DFT results

compound  symmetry  theory  highest long-lived on-site d-electron moment in the paramagnetic (PM) phase [Bohr magnetons]  highest instantaneous on-site magnetic moment of the d electrons [Bohr magnetons]
La2ZnCrO6  R-3  PBEsol+DMFT  1.959  2.299